trigonal TiNb5Al2C4 [P3m1], zirconium dopant on a niobium site (site 2 of 5), substituted fraction x = 1/20
functional: AM05
density of states N(E) averaged over approximately EF ± 0.4 eV: 0.335 states/eV per atom

rhombohedral LaIrAl2 [R3m], cobalt dopant on an iridium site, substituted fraction x = 1/16
functional: DFT-HSE06
density of states N(E) averaged over approximately EF ± 0.4 eV: 0.552 states/eV per atom

monoclinic Cs3Bi2 [C2/c]
functional: PBEsol+D3(BJ)
density of states N(E) averaged over approximately EF ± 0.4 eV: 0.894 states/eV per atom

Ca5MgGa2 [Fmmm]
functional: DFT-r2SCAN
density of states N(E) averaged over approximately EF ± 0.4 eV: 0.828 states/eV per atom

hexagonal CaLaPt4In2 [P-6m2], silver dopant on a platinum site (next to 3 Ca, 3 In, 1 La and 4 Pt), substituted fraction x = 1/16
functional: r²SCAN+rVV10
density of states N(E) averaged over approximately EF ± 0.4 eV: 0.426 states/eV per atom

tetragonal Ir4Ni5 [I4/mmm], neutral nickel vacancy (next to 8 Ir and 4 Ni), 27-atom supercell
functional: DFT-HSE06
density of states N(E) averaged over approximately EF ± 0.4 eV: 0.902 states/eV per atom

tetragonal MgZr2Pt2 [P4/mbm]
functional: rev-vdW-DF2
density of states N(E) averaged over approximately EF ± 0.4 eV: 0.640 states/eV per atom

4H-Ag [P63/mmc]
functional: MS1
density of states N(E) averaged over approximately EF ± 0.4 eV: 0.280 states/eV per atom